Computed values

We ran HSE06 on a learned potential's paths on Sr diffusion via vacancies in monoclinic Sr3W2O9 (#15) (ion charge: 2, path: the easiest) and found that its diffusion energy barrier is 0.87 eV. When Fe on Zn's site in Zn2TeSe (R3m) (site 3a at 0 0 0, in the growth that favours it most) is calculated with r2SCAN+rVV10 with HSE06 band edges, the formation energy with the Fermi level at midgap is 0.46 eV. We ran r2SCAN+rVV10 on a randomly substituted solid solution of Sn0.63Hf0.37Se2 (#164) and found that its heat of mixing is 40.9 meV/atom, its regular-solution interaction parameter is 0.526 eV per shared site, its density is 6.31 g cm⁻³ and its relative excess volume V^E/V_Vegard is 1.1 %. We ran HSE on the complex formed by a N substitutional on As and Ga on the As site (NAs–GaAs) in GaAs (gallium arsenide) and found that its E_bind (Fermi level at the valence band maximum, > 0 is attractive) is 0.27 eV, its E_bind (Fermi level in the middle of the gap, > 0 is attractive) is 0.24 eV, its E_bind (Fermi level at the conduction band minimum, > 0 is attractive) is 0.15 eV and its E_bind (neutral defects, > 0 is attractive) is 0.31 eV. We ran r²SCAN on the (0001) surface of palmierite-type barium phosphate (top layer Ba, then 3 O, from the bulk band edges) and found that its electron affinity χ is -1.46 eV. When a C substitutional on N (CN) in cubic Ca2NF (calcium nitride fluoride) (#227) is calculated with DD-RSH-CAM, the E(+/0) - E_VBM is 1.75 eV, the donor ionization energy (+/0) is 2.10 eV, the acceptor ionization energy (0/−) is 2.79 eV and the E_CBM - E(0/−) is 1.06 eV. We ran r²SCAN on the (10-1) surface of double perovskite Ca2AlTaO6 (top layer half a layer of O, then half a layer of O, O, Ca2AlTa, O and 2 O) and found that its energy of occupied surface states above the valence band maximum is 0.52 eV, its onset of empty surface states below the bulk CB edge is 0.13 eV and its directionally averaged tensile surface stress is 1.0 N/m. When the (110) surface of tetragonal Sc5Rh4Si10 (#127) (top layer 2 Si, then 2 Sc and, on the other side, top layer ScSi4, then 2 Rh) is calculated with r²SCAN, the γ_avg is 1.64 J/m2 and the directionally averaged mean tensile surface stress f is 2.7 N/m. When a N substitutional on S (NS) in triclinic Cu2ZnSnSeS3 (#1) (1a site (0.11, 0.65, 0.74), most favorable growth conditions for the defect) is calculated with r2SCAN with HSE06 band edges (remark: further charges may be stable), the charge-state -1 formation energy (EF at the VB maximum) is 3.23 eV. When the (001) surface of orthorhombic Hg2CdSe2S (#36) (top layer half a layer of Cd, then 2 Hg) is calculated with r2SCAN+rVV10, the electron work function is 4.16 eV. We ran CCSD(T) embedded in RPA+ on P migration by the interstitial mechanism in SiGe (ordered zinc-blende, charge +1) (remark: The region's orbitals weren't clearly set apart from the rest in both structures, so the two regions may not be alike; The program warned of embedding_orbital_count_uncertain) and found that its E_mig for diffusion in three dimensions is 0.42 eV. When N on O's site in SrSnSi3O9 (P-6c2) (site 6k at 0.42 0.29 0.25, in the growth that favours it most) is calculated with r2SCAN with HSE06 band edges (remark: further charges may be stable), the formation energy with the Fermi level at midgap is 3.16 eV. We ran HSE on a missing vanadium atom (Va_{V}) in palmierite-type barium orthovanadate (remark: further charges may be stable) and found that its E(3−/5−) - E_VBM is 4.23 eV and its E_CBM - E(3−/5−) is 1.16 eV. When the (010) surface of α'-strontium orthosilicate (top layer O, then Sr2SiO2, from the bulk band edges) is calculated with HSE, the VBM depth below vacuum is 6.42 eV. We ran r²SCAN on the (011) surface of orthorhombic HfFeSi2 (#71) (top layer half a layer of Hf, then Si) and found that its γ_avg is 2.17 J/m2 and its directionally averaged mean tensile surface stress f is 2.0 N/m. When the (001) surface of tetragonal YRh2Si2 (#139) (top layer Si, then 2 Rh) is calculated with r²SCAN, the electron work function is 4.69 eV. When interstitial H (H_{i}) in NiAs-type magnesium telluride (at the defect's most favorable μ limit) is calculated with r2SCAN+rVV10 with HSE06 band edges, the charge-state +1 formation energy (EF at the VB maximum) is 1.17 eV and the charge-state -1 formation energy (EF at the VB maximum) is 3.93 eV. When the (101) surface of tetragonal K4Ru2OCl10 (potassium μ-oxo-bis(pentachlororuthenate(IV))) (#139) (top layer half a layer of K, then 2 Cl, from the bulk band edges) is calculated with r2SCAN+rVV10, the VBM depth below vacuum is 5.63 eV. When a S substitutional on N (SN) in monoclinic Ba3NF3 (#11) is calculated with HSE, the E(+/0) - E_VBM is 2.26 eV and the donor ionization energy (+/0) is 0.01 eV. We ran r2SCAN+rVV10 on the (101) surface of Ca2Sb (I4/mmm) (ending in half a plane of Ca over Ca and Sb) and found that its directionally averaged tensile surface stress is 0.3 N/m. We ran r2SCAN with HSE06 band edges on Ga vacancy in Ba2GaNbO6 (Fm-3m) (in the growth that favours it most) (remark: further charges may be stable) and found that its charge-state +1 formation energy (EF at the VB maximum) is 3.68 eV, its charge-state 0 formation energy (EF at the VB maximum) is 5.11 eV and its charge-state -3 formation energy (EF at the VB maximum) is 8.13 eV. We ran r²SCAN on the (001) surface of monoclinic CaSeO3 (calcium selenite) (#14) (top layer O, then Ca) and found that its outward shift δz of outer O atoms with respect to mid-slab is 0.08 Å. When a neutral Pd vacancy in Pd5B2 (C2/c) (site 8f at 0.21 0.07 0.31, Pd-rich) is calculated with r²SCAN, the formation energy is 1.61 eV. When a La substitutional on Sr (LaSr) in rhombohedral Sr3WO6 (tristrontium tungstate) (#148) is calculated with r2SCAN with HSE06 band edges (remark: further charges may be stable), the E(+/0) - E_VBM is 3.75 eV and the donor ionization energy (+/0) is 0.98 eV.